formula; space group; functional; formation energy per atom [eV atom⁻¹]
hexagonal RaCdOTe; No. 186; r2SCAN+rVV10; -1.7
PdAuGa4; P4/mmm; r2SCAN; -0.3